Calculations on the (Ge_Ga–O_i) defect complex in beta-Ga2O3 (lowest-energy configuration for each charge state) with r2SCAN (remark: the pair may not be bound; its two charges lie on unlike sites or axes; not checked against measurements) yield a charge-state transition level (+2/+1) referenced to the VBM of 0.38 eV, a pressure coefficient of ε(+2/+1) − E_V of -8 meV/GPa and a pressure coefficient of the depth of the (+2/+1) charge transition level below the conduction band edge of 53 meV/GPa. With r2SCAN, we obtain for Li on Hf's site in monoclinic HfO2 [P21/c] (net spin 3 μB at charge +2 and 2 μB at charge +1) (remark: the same atoms are lower as another defect; the spin is unsure; one charge would lose its carrier to a band; depends on the cell's size; the host itself traps this carrier about as well; this method missed its lab check) a charge-state transition level (+2/+1) referenced to the VBM of -0.18 eV and a charge-state transition level (+2/+1) under the CBM of 4.76 eV. Calculations on the Zn_Si defect in beta-Si3N4 (total magnetization (μB): 2 for q = 0, 1 for q = -1) with r2SCAN (remark: this method missed its lab check) yield an acceptor ionization energy (0/−1) of 0.34 eV and a charge-state transition level (0/−1) under the CBM of 4.64 eV. With dielectric-dependent range-separated hybrid r2SCAN, we obtain for Ge_Se in free-standing monolayer 2H-MoSe2 (remark: such values missed their lab check) a charge-state transition level (+1/0) referenced to the VBM of 0.21 eV, a donor ionization energy (+1/0) of 2.23 eV, a defect level ε(+1/0) with respect to the vacuum level of -5.78 eV, an acceptor ionization energy (0/−1) of 1.19 eV, a charge-state transition level (0/−1) under the CBM of 1.25 eV and a defect level ε(0/-1) with respect to the vacuum level of -4.79 eV. With r2SCAN, we obtain for the V_C defect in 4H-SiC (C(k) site, total magnetization 0 μ_B (q = 0) and 1 μ_B (q = -1)) (remark: one charge is never the lowest (negative U); this method missed its lab check) an acceptor ionization energy (0/−1) of 2.27 eV and a charge-state transition level (0/−1) under the CBM of 0.33 eV. Calculations on the Ru_i defect in ferroelectric LiTaO3 [R3c, rhombohedral] with HSE06 (remark: a lower state may be missing; less sure for a partly filled d or f shell; the host's gap is unsure; this method missed its lab check) yield a charge-state transition level (+4/+3) referenced to the VBM of 2.28 eV, a charge-state transition level (+4/+3) under the CBM of 3.20 eV, a charge-state transition level (+3/+2) referenced to the VBM of 2.81 eV, a charge-state transition level (+3/+2) under the CBM of 2.68 eV, a charge-state transition level (+2/0) referenced to the VBM of 4.68 eV and a charge-state transition level (+2/0) under the CBM of 0.81 eV. Calculations on interstitial Mo in amorphous Al2O3 (energetically preferred site of each cell, arithmetic mean over cells) with DD-PBE0 on r2SCAN geometries (remark: not checked against measurements; a learned potential made the glass; this method may prefer other sites) yield a charge-state transition level (+3/+2) referenced to the VBM of 4.62 eV and a charge-state transition level (+2/0) referenced to the VBM of 5.26 eV. With HSE06, we obtain for the Ti_Cu defect in Cu2O [Pn-3m, cubic] (remark: spin-orbit coupling matters here, and is left out; less sure for a partly filled d or f shell; this method missed its lab check) a charge-state transition level (+2/+1) referenced to the VBM of 0.47 eV and a charge-state transition level (+2/+1) under the CBM of 1.56 eV. With r2SCAN+rVV10, we obtain for an extra Sn atom on the surface of free-standing puckered monolayer SnSe (remark: such values missed their lab check) a charge-state transition level (+2/+1) referenced to the VBM of 0.45 eV, a charge-state transition level (+2/+1) under the CBM of 0.94 eV, a defect level ε(+2/+1) with respect to the vacuum level of -4.20 eV, a charge-state transition level (+1/0) referenced to the VBM of 0.59 eV, a donor ionization energy (+1/0) of 0.80 eV and a defect level ε(+1/0) with respect to the vacuum level of -4.06 eV. Calculations on the (Y_Al–V_Al) defect complex in AlN (N↑ − N↓ equivalent to 2 μB at q = -1 and 1 μB at q = -2, higher-lying local minimum at q = -1) with r2SCAN (remark: this method missed its lab check) yield a charge-state transition level (−1/−2) referenced to the VBM of 1.69 eV and a charge-state transition level (−1/−2) under the CBM of 3.22 eV. With r2SCAN+rVV10, we obtain for P on S's site in free-standing monolayer WSSe (Janus 2H) (remark: such values missed their lab check) an acceptor ionization energy (0/−1) of 0.65 eV, a charge-state transition level (0/−1) under the CBM of 1.20 eV and a defect level ε(0/-1) with respect to the vacuum level of -5.02 eV. With DD-RSH-CAM, we obtain for the O_As defect in GaAs (remark: spin-orbit coupling matters here, and is left out; a charge may not be stable; this method missed its lab check) a charge-state transition level (+1/0) referenced to the VBM of 0.94 eV, a donor ionization energy (+1/0) of 0.63 eV, an acceptor ionization energy (0/−1) of 0.96 eV and a charge-state transition level (0/−1) under the CBM of 0.61 eV. When GaAs (F-43m) is measured, the defect level below the conduction band is 0.82 eV (for O, donor, EL2), the defect level below the conduction band is 1.2 eV (for O, deep donor, one of two levels detected together) and the defect level below the conduction band is 825 meV (for O, deep acceptor, O on As site (EL-0)).